{"compound": "In2S3", "space_group": "Fddd", "method": "r2SCAN meta-GGA", "effective mass of holes in the a direction [m_0]": 0.78, "m_h* (∥ b) [m_0]": 1.8, "effective hole mass along the crystallographic c axis [m_0]": 2.4}
{"compound": "SrZrBr6", "space_group": "C2/m", "method": "r2SCAN+rVV10", "m_h* (∥ b) [m_0]": 3.2, "effective hole mass along the crystallographic c axis [m_0]": 3.3, "effective mass of holes normal to the (100) plane [m_0]": 6.5}
{"compound": "CuHoCaS₃", "space_group": "Cmcm, No. 63", "method": "r2SCAN meta-GGA", "effective mass of holes in the a direction [m_0]": 0.92, "effective hole mass along the crystallographic c axis [m_0]": 0.99, "m_h* (∥ b) [m_0]": 2.8}
{"compound": "RhCuNa₂F₈", "space_group": "P1̄, No. 2", "method": "r2SCAN meta-GGA", "effective hole mass along the crystallographic c axis [m_0]": 17}
{"compound": "C8H6Cl2HgN4", "space_group": "P2/c", "method": "r2SCAN+rVV10", "m_h* (∥ b) [m_0]": 0.79, "m_h* (19° from a) [m_0]": 12, "hole effective mass at 19 degrees from the direction perpendicular to the ab plane [m_0]": 30}
{"compound": "Sr₆N₃H₂I", "space_group": "P3̄m1, No. 164", "method": "r2SCAN meta-GGA", "effective mass of holes in the a–b plane [m_0]": 12}
{"compound": "MoF₅ (molybdenum(V) fluoride)", "space_group": "Pbcm, No. 57", "method": "r2SCAN+U+rVV10", "effective hole mass along the crystallographic c axis [m_0]": 6.3}
{"compound": "orthorhombic sodium azanide", "method": "r2SCAN meta-GGA", "m_h* (∥ b) [m_0]": 1.1, "effective hole mass along the crystallographic c axis [m_0]": 4.2, "effective mass of holes in the a direction [m_0]": 12}
{"compound": "EuRbSb", "space_group": "P4/nmm, No. 129", "method": "r2SCAN+rVV10", "effective mass of holes in the a–b plane [m_0]": 30}
{"compound": "AuYO₃", "space_group": "P2₁/m, No. 11", "method": "r2SCAN meta-GGA", "m_h* at 3° from [101] [m_0]": 1.1, "m_h* (∥ b) [m_0]": 1.3, "m_h* (28° from a) [m_0]": 7.2}
{"compound": "BaSb₂Se₄", "space_group": "P2₁/c, No. 14", "method": "r2SCAN+rVV10", "hole effective mass at 12 degrees from the direction perpendicular to the ab plane [m_0]": 0.69, "m_h* (12° from a) [m_0]": 1.4, "m_h* (∥ b) [m_0]": 9.8}
{"compound": "CdMg₂SeS₂", "space_group": "Cmc2₁, No. 36", "method": "r2SCAN+rVV10", "effective hole mass along the crystallographic c axis [m_0]": 2.1, "m_h* (∥ b) [m_0]": 2.3, "effective mass of holes in the a direction [m_0]": 2.4}
{"compound": "Ba5Mo2N7", "space_group": "P-1", "method": "r2SCAN meta-GGA", "effective mass of holes at 3° to the b-axis [m_0]": 6.0, "hole effective mass at 13 degrees from the direction perpendicular to the ab plane [m_0]": 20}
{"compound": "RuTeSe", "space_group": "P2₁/c, No. 14", "method": "r2SCAN meta-GGA", "effective hole mass m_h parallel to [101̄] [m_0]": 0.37, "effective hole mass m_h parallel to [101] [m_0]": 0.95, "m_h* (∥ b) [m_0]": 1.0}
{"compound": "MgRuSbO6", "space_group": "P42nm", "method": "r2SCAN meta-GGA", "effective mass of holes in the a–b plane [m_0]": 4.9, "effective hole mass along the crystallographic c axis [m_0]": 5.8}
{"compound": "In₂Te₂S", "space_group": "I4₁md, No. 109", "method": "r2SCAN+rVV10", "effective mass of holes in the a–b plane [m_0]": 0.30, "effective hole mass along the crystallographic c axis [m_0]": 5.5}
{"compound": "AcH(CN2)", "space_group": "P21/m", "method": "r2SCAN meta-GGA", "m_h* at 20° from [101̄] [m_0]": 1.3, "m_h* at 9° from [101] [m_0]": 1.9, "m_h* (∥ b) [m_0]": 3.1}
{"compound": "NaNd2CuS4", "space_group": "Cmcm", "method": "r2SCAN meta-GGA", "effective mass of holes in the a direction [m_0]": 0.49, "effective hole mass along the crystallographic c axis [m_0]": 1.7, "m_h* (∥ b) [m_0]": 11}
{"compound": "MnTl₅Br₈", "space_group": "C2, No. 5", "method": "r2SCAN+U+rVV10", "effective mass of holes in the a direction [m_0]": 1.1, "m_h* (∥ b) [m_0]": 19}
{"compound": "GaPtAgO₄", "space_group": "Imma, No. 74", "method": "r2SCAN meta-GGA", "m_h* (∥ b) [m_0]": 2.2, "effective mass of holes in the a direction [m_0]": 2.6, "effective hole mass along the crystallographic c axis [m_0]": 4.1}
{"compound": "K4NiAs2", "space_group": "R-3m", "method": "r2SCAN+rVV10", "effective mass of holes in the a–b plane [m_0]": 2.3, "effective hole mass along the crystallographic c axis [m_0]": 13}
{"compound": "NpOF3", "space_group": "C2/m", "method": "r2SCAN+rVV10", "m_h* (∥ b) [m_0]": 8.1, "effective mass of holes in the a direction [m_0]": 9.3}
{"compound": "MnAgF₆", "space_group": "P1̄, No. 2", "method": "r2SCAN+U", "m_h* (14° from b*) [m_0]": 7.4, "m_h* (8° from a) [m_0]": 10, "m* of holes at 13° from the c-axis [m_0]": 46}
{"compound": "NiBa₂H₆", "space_group": "Cmce, No. 64", "method": "r2SCAN meta-GGA", "effective hole mass along the crystallographic c axis [m_0]": 0.98, "m_h* (∥ b) [m_0]": 0.98}